First-principles data

With transition-state theory on rev-vdW-DF2//r²SCAN+rVV10, we obtain for the etch step (*Ge)(*GeH)(*Si)SiH + HF(g) + HF(g) → (*Ge)(*GeH)(*Si)SiF + HF(g) + H2(g) (HF replacing H, with a second HF as the proton's relay) on Si0.5Ge0.5(100)-(2×1) surface, each dimer atom capped by one H (site with one Si atom initially bonded to one H (1.49 Å), one Si (2.36 Å) and two Ge (2.40, 2.45 Å), 1.22 nm² surface cell) (remark: r2SCAN+rVV10 missed its lab check on barriers; one random arrangement of the alloy) a log10 of the rate constant of crossing the barrier in s⁻¹ (from the adsorbed state, 25 °C) of -3.4, a log10 of the rate constant of crossing the barrier in s⁻¹ (from the adsorbed state, 250 °C) of 2.9 and a log10 of the rate constant of crossing the barrier in s⁻¹ (from the adsorbed state, 600 °C) of 6.2.
Calculations on the reaction O-H* + GeCl4 → O-GeCl3* + HCl (first ligand exchange) on hydroxylated α-cristobalite SiO2(101) (single silanols, 4.9 OH/nm²) (simulation box cross-sectional area: 1.63 nm2) with transition-state theory on rev-vdW-DF2//r²SCAN+rVV10 (remark: r2SCAN+rVV10 missed its lab check on barriers; a higher saddle may lie on the way) yield a log10 of the rate constant of crossing the barrier in s⁻¹ (from the adsorbed state, 300 °C) of 4.8 and a log10 of the rate constant of crossing the barrier in s⁻¹ (from the adsorbed state, 400 °C) of 5.8.
With transition-state theory on HSE06-D3(BJ)//r²SCAN+rVV10 with a ωB97M-V cluster correction, we obtain for the reaction Si2H6(g) → SiH3* + SiH3* (dissociative adsorption) at the two atoms of one dimer (bare Si and bare Si) on otherwise Br-saturated Si(001)(2×1) (slab model with a 2.36 nm² lateral cell) (remark: r2SCAN+rVV10 missed its lab check on barriers) a log10 of the rate constant of crossing the barrier in s⁻¹ (from the adsorbed state, 800 °C) of 8.2 and a log10 of the rate constant of crossing the barrier in s⁻¹ (from the adsorbed state, 1000 °C) of 8.8.
Calculations on the reaction SiH3* → SiH2* + H* (decomposition of an adsorbed fragment; the group's H moves to a surface Si atom that is three or more bonds from its site, and its Si atom bonds to a surface Si atom that is bonded to its site) at the two atoms of one dimer (Si-SiH3 and Si-H) on otherwise clean Si(001)-2×1 with one C atom in the nearest like top site not bonded to the site (slab model with a 2.36 nm² lateral cell) with transition-state theory on RPBE//r²SCAN+rVV10 (remark: r2SCAN+rVV10 missed its lab check on barriers; a bare dimer is flat rather than buckled in some state; a lower path may exist; a spin crossing wasn't calculated; a structure isn't fully relaxed; its electronic state is in doubt) yield a log10 of the rate constant of crossing the barrier in s⁻¹ (400 °C) of 4.0, a log10 of the rate constant of crossing the barrier in s⁻¹ (600 °C) of 5.9, a log10 of the rate constant of crossing the barrier in s⁻¹ (800 °C) of 7.2 and a log10 of the rate constant of crossing the barrier in s⁻¹ (1000 °C) of 8.0.
With transition-state theory on r²SCAN+rVV10, we obtain for the reaction In(CH3)2* → InCH3* + CH3* (decomposition of an adsorbed fragment; the group's CH3 moves to a surface Ge atom that is bonded to its site, and its In atom bonds to a surface Ge atom that is two bonds from its site) at neighbouring atoms of two dimers in one row (Ge-In(CH3)2 and Ge-CH3) on Ge(001)-(2×1) with no spectator adsorbates around the reaction site (slab model with a 2.56 nm² lateral cell) (remark: this method missed its lab check on barriers; a lower path may exist; the surface rearranged as it relaxed) a log10 of the rate constant of crossing the barrier in s⁻¹ (300 °C) of 6.2, a log10 of the rate constant of crossing the barrier in s⁻¹ (400 °C) of 7.1 and a log10 of the rate constant of crossing the barrier in s⁻¹ (500 °C) of 7.8.
Calculations on the reaction O-H* + SiMe3(NMe2) → O-SiMe3* + HNMe2 (first ligand exchange) on hydroxylated α-Al2O3(0001), with 5.1 terminal OH and 5.1 bridging OH per nm² (slab model with a 1.37 nm² lateral cell) with transition-state theory on HSE06-D3(BJ)//r²SCAN+rVV10 (remark: r2SCAN+rVV10 missed its lab check on barriers) yield a log10 of the rate constant of crossing the barrier in s⁻¹ (from the adsorbed state, 100 °C) of 2.4, a log10 of the rate constant of crossing the barrier in s⁻¹ (from the adsorbed state, 200 °C) of 4.5, a log10 of the rate constant of crossing the barrier in s⁻¹ (from the adsorbed state, 300 °C) of 5.9 and a log10 of the rate constant of crossing the barrier in s⁻¹ (from the adsorbed state, 400 °C) of 6.9.
With transition-state theory on rev-vdW-DF2//r²SCAN+rVV10, we obtain for the reaction N-H* + W(NtBu)2(NMe2)2 → N-W(NtBu)2(NMe2)* + HNMe2 (first ligand exchange) on β-Si3N4(0001) with 6.0 surface NH2 and 6.0 surface NH species per square nanometre (slab model with a 1.50 nm² lateral cell) (remark: r2SCAN+rVV10 missed its lab check on barriers) a log10 of the rate constant of crossing the barrier in s⁻¹ (from the adsorbed state, 100 °C) of 0.6, a log10 of the rate constant of crossing the barrier in s⁻¹ (from the adsorbed state, 200 °C) of 3.1, a log10 of the rate constant of crossing the barrier in s⁻¹ (from the adsorbed state, 300 °C) of 4.8 and a log10 of the rate constant of crossing the barrier in s⁻¹ (from the adsorbed state, 400 °C) of 5.9.
Calculations on the reaction N-H* + HfCl4 → N-HfCl3* + HCl (first ligand exchange) on θ-TaN(0001), with a full layer of NH in the places of the next N (0.89 nm² cell) with transition-state theory on r²SCAN+rVV10 (remark: this method missed its lab check on barriers; its electronic state is in doubt) yield a log10 of the rate constant of crossing the barrier in s⁻¹ (from the adsorbed state, 100 °C) of 9.0, a log10 of the rate constant of crossing the barrier in s⁻¹ (from the adsorbed state, 200 °C) of 9.8, a log10 of the rate constant of crossing the barrier in s⁻¹ (from the adsorbed state, 300 °C) of 10.4 and a log10 of the rate constant of crossing the barrier in s⁻¹ (from the adsorbed state, 400 °C) of 10.8.
Calculations on the reaction N (adatom) + As (top layer) → N (top layer) + As (adatom) (an adatom's exchange into the top layer) on bare GaAs(110) surface (slab model with a 1.35 nm² lateral cell) with transition-state theory on r²SCAN+rVV10 (remark: not checked against measurements) yield a log10 of the rate constant of crossing the barrier in s⁻¹ (from an intermediate, 400 °C) of 2.2, a log10 of the rate constant of crossing the barrier in s⁻¹ (from an intermediate, 550 °C) of 4.1 and a log10 of the rate constant of crossing the barrier in s⁻¹ (from an intermediate, 700 °C) of 5.4.
With transition-state theory on r²SCAN+rVV10, we obtain for the reaction Sb (adatom) + Ge (top layer) → Sb (top layer) + Ge (adatom) (an adatom's exchange into the top layer) on unpassivated, adsorbate-free Ge(001) surface, 2×1 (slab model with a 2.56 nm² lateral cell) (remark: not checked against measurements) a log10 of the rate constant of crossing the barrier in s⁻¹ (300 °C) of 5.4, a log10 of the rate constant of crossing the barrier in s⁻¹ (400 °C) of 6.5 and a log10 of the rate constant of crossing the barrier in s⁻¹ (500 °C) of 7.3.
With transition-state theory on HSE06-D3(BJ)//r²SCAN+rVV10, we obtain for the reaction P (adatom) + Si (top layer) → P (top layer) + Si (adatom) (an adatom's exchange into the top layer) on clean Si(001)-2x1 with its in-plane lattice constant changed by −3.0% (slab model with a 2.22 nm² lateral cell) (remark: not checked against measurements) a log10 of the rate constant of crossing the barrier in s⁻¹ (400 °C) of 5.3, a log10 of the rate constant of crossing the barrier in s⁻¹ (600 °C) of 7.1, a log10 of the rate constant of crossing the barrier in s⁻¹ (800 °C) of 8.2 and a log10 of the rate constant of crossing the barrier in s⁻¹ (1000 °C) of 9.0.